First-principles data

RPBE-D3//r2SCAN+rVV10 predicts that GaMe3 adsorbed on dried amorphous SiO2, with strained, exposed Si and 1.4 free OH per nm² (coverage 0.69 per nm², intact) (remark: the same calculation in r2SCAN+rVV10 missed its lab check; one small patch, and a learned potential made the glass; the surface is metastable, as it has a lower form; at best metastable, as a reacted form is lower in r2SCAN+rVV10) has an electronic adsorption energy ΔE_ads, exothermic negative of -0.56 eV.